DFT results

According to DFT (r2SCAN), MnZr3Si2 (Pnma) has an electronic density of states at the Fermi level N(EF) of 0.56 per eV per atom.
According to DFT (r2SCAN), Ga2V2Ti (P4/mbm) has a magnitude of CQ(V) of 2.29 MHz, a highest ν_NQR(V) of 0.486 MHz, a gallium electric field gradient (Vzz) of 3.85 ×10²¹ V/m², an electric field gradient asymmetry η at the gallium nucleus of 0.87, a magnitude of CQ(Ga) of 15.9 MHz and a highest ν_NQR(Ga) of 8.91 MHz.
At the DFT (r2SCAN) level, PdLaCa2Ba (P4/mmm) shows a worst-axis ρ0λ of 39.9 ×10⁻¹⁶ Ω m².
According to DFT (r2SCAN), Tl2RbCs3F6 (C2/m) has an electron density-of-states effective mass of 0.64 m_0, a conduction-band effective DOS at 300 K of 1.3e+19 cm^-3, an energy difference between the first and second conduction bands of 0.20 eV, a mh of 5.6 m_0, a m*_DOS,h of 9.6 m_0 and an effective density of states for holes at T = 300 K of 7.5e+20 cm^-3.
At the r²SCAN+rVV10 level, Ba3P2O (Pbam) shows a P–P nearest-neighbor distance of 2.24 Å and a nearest-neighbour Ba–O distance of 2.53 Å.
According to DFT (r2SCAN), ordered Mg0.5Hg0.5S (Cm) has a nearest-neighbour Hg–S distance of 2.38 Å and a nearest-neighbour Mg–S distance of 2.50 Å.
According to DFT (r2SCAN), IrY2CaO6 (P21/c) has a cell volume per atom of 12.6 Å³ per atom.
At the DFT (r2SCAN) level, InAgPdSr (R3m) shows an electronic density of states at the Fermi level N(EF) of 0.46 per eV per atom.
According to hybrid DFT (HSE06), IrY6Br10 (P-1) has a theoretical lowest direct bandgap of 0.58 eV.
According to r²SCAN+rVV10, CdTlK2Cl5 (Immm) has a ΔHf of -1.73 eV/atom.
According to DFT (r2SCAN), RhPt6Ge (Fmmm) has a ħω_p of 4.16 eV, a Fermi-surface rms average of vF of 3.06 ×10⁵ m/s, a resistivity–mean free path product (ρλ) of 9.94 ×10⁻¹⁶ Ω m², a ħω_p,min of 3.46 eV, a ħω_p (max) of 5.05 eV and a resistivity–mean free path product along the best axis of 7.10 ×10⁻¹⁶ Ω m².
At the hybrid DFT (HSE06) level, CoAsP (P21) shows a theoretical lowest direct bandgap of 0.50 eV and a theoretical band-gap energy (incl. SOC) of 0.48 eV.
According to DFT (r2SCAN), CuPS3 (C2/m) has a cell volume per atom of 21.5 Å³ per atom.
According to DFT (r2SCAN), NiZrBN (P4/nmm) has a magnitude of CQ(Ni) of 5.69 MHz, a highest ν_NQR(Ni) of 2.85 MHz, a boron electric field gradient (Vzz) of -0.83 ×10²¹ V/m², an electric field gradient asymmetry η at the boron nucleus of 0.00, a magnitude of CQ(B) of 0.811 MHz and a highest ν_NQR(B) of 0.406 MHz.
At the DFT (r2SCAN) level, Cu2PdLa (Cmcm) shows a reflectance at 450 nm of 51 %, a reflectance at 550 nm of 51 %, a reflectance at 633 nm of 55 % and a reflectance at 650 nm of 56 %.
At the r²SCAN+rVV10 level, Ca2Sb (I4/mmm) shows a mean Bader basin volume V_Bader of Ca of 16.6 Å3 and a mean Bader basin volume V_Bader of Sb of 55.0 Å3.
According to r²SCAN+rVV10, La4GeS3 (I4/mmm) has a nearest-neighbour La–Ge distance of 2.98 Å and a nearest-neighbour La–S distance of 2.98 Å.
According to DFT (r2SCAN), VFe2Pd8 (C2/m) has an average Bader charge of V of 1.26 e, an average Bader charge of Fe of 0.78 e and an average Bader charge of Pd of -0.35 e.
At the DFT (r2SCAN) level, RuCoTa (P63/mmc) shows an unscreened Drude plasma energy of 4.07 eV, a lowest principal unscreened plasma frequency of 3.89 eV, a lowest plasmon energy of 11.27 eV, an αs (opaque sample) of 42 %, a light transmittance τv of a 10 nm layer of 13 % and an energy width ΔE of the hyperbolic window of 0.00 eV.
According to DFT (r2SCAN), Sn2Ir2La (P21/m) has a bulk elastic modulus of 126 GPa.
At the DFT (r2SCAN) level, Ga6Ir7Hf4 (Im-3m) shows an unscreened Drude plasma energy of 2.08 eV, a lowest plasmon energy of 20.90 eV, an αs (opaque sample) of 49 %, a light transmittance τv of a 10 nm layer of 14 % and an average interband ε₂ between 800 and 2500 nm of 22.
At the DFT (r2SCAN) level, ZnFeSb2 (P-3m1) shows an unscreened Drude plasma energy of 3.91 eV, a lowest plasmon energy of 15.94 eV, a −ε′/ε″ (633 nm) of 0.09, an αs (opaque sample) of 39 %, a light transmittance τv of a 10 nm layer of 18 % and an average interband ε₂ between 800 and 2500 nm of 40.
At the r²SCAN+rVV10 level, LaTlSeS (R3m) shows a theoretical lowest direct bandgap of 2.71 eV and a theoretical band-gap energy (incl. SOC) of 2.00 eV.
According to r²SCAN+U, CrTi3V2P6O24 (R3) has a phosphorus 3p occupation number per atom of 1.0, an occupied P 3p band center relative to the valence band maximum of -7.78 eV, an oxygen 2p occupation number per atom of 5.0 and an occupied O 2p band center relative to the valence band maximum of -5.53 eV.